Computed values

Compound	System	Theory	Remark	Result
substrate-free HfO2 film with a thickness of 8 cation layers, cut parallel to the (011) plane of the polar Pca21 crystal	polar c axis, 3 O replaced with F (2 F per O) on each face of a 37 Å² surface cell	r²SCAN+rVV10	not checked against measurements; includes the effect of the field from its faces' net charge	slab excess energy over the bulk crystal and isolated HF and H2O at 0 K, divided by the combined area of both faces -0.622 J/m^2; E − E_ref (ref.: bulk monoclinic P21/c with isolated HF and H2O at 0 K) -135.5 meV per cation
freestanding (110)-oriented tetragonal Hf0.5Zr0.5O2 (P42/nmc) thin film with a thickness of 6 cation layers	Miller indices referred to a 3.6 × 3.6 × 5.2 Å cell, alternating Hf and Zr planes, 1 O each replaced by 2 Cl per surface per 26 Å² cell	one-shot HSE06 on r²SCAN+rVV10 orbitals and geometries	not checked against measurements; the film left that phase as it relaxed, and what it became depends on the search	slab excess energy over the bulk crystal and isolated HCl and H2O at 0 K, divided by the combined area of both faces 0.860 J/m^2; E − E_ref (ref.: bulk monoclinic P21/c with isolated HCl and H2O at 0 K) 360.5 meV per cation; E(products) − E(reactants) per O replaced by 2 Cl when the clean slab reacts with HCl and liberates H2O -1.560 eV